crystal, symmetry, functional, result
Ag3AsSe4, Pmn21, r2SCAN+rVV10, occupied Se 4p band center relative to the valence band maximum -3.05 eV
Th2NaK3Te6, C2/m, r2SCAN+rVV10, occupied Te 5s band center relative to the valence band maximum -9.85 eV; Te 5p electron count per atom (filled states) 4.8; occupied Te 5p band center relative to the valence band maximum -1.42 eV
AuTl5Cl8, I-4, r2SCAN+rVV10, occupied Cl 3p band center relative to the valence band maximum -2.42 eV
Tl3CaMn2Cl9, P-3m1, r2SCAN+U+rVV10, occupied Cl 3p band center relative to the valence band maximum -1.89 eV
Ba2GeAs2, P21/c, r2SCAN+rVV10, occupied As 4s band center relative to the valence band maximum -9.91 eV; As 4p electron count per atom (filled states) 4.4; occupied As 4p band center relative to the valence band maximum -1.75 eV
Cs2LiCmI6, Fm-3m, r2SCAN+rVV10, occupied I 5p band center relative to the valence band maximum -1.28 eV
CsMgSbS3, P21/m, r2SCAN+rVV10, occupied S 3p band center relative to the valence band maximum -1.90 eV
CuKP2S5, P21/c, r²SCAN, occupied S 3p band center relative to the valence band maximum -3.35 eV
PuCdLi2Cl8, P2/m, r2SCAN+U, occupied Cl 3p band center relative to the valence band maximum -1.52 eV
KZnPuS3, Cmcm, r2SCAN+rVV10, occupied Pu 5f band center relative to the valence band maximum -0.72 eV; S 3p electron count per atom (filled states) 4.8; occupied S 3p band center relative to the valence band maximum -3.16 eV
Hg3Fr2Ge2S8, P-1, r2SCAN+rVV10, occupied S 3p band center relative to the valence band maximum -1.90 eV
diindium tritelluride, C2/m, r2SCAN+rVV10, occupied Te 5p band center relative to the valence band maximum -2.17 eV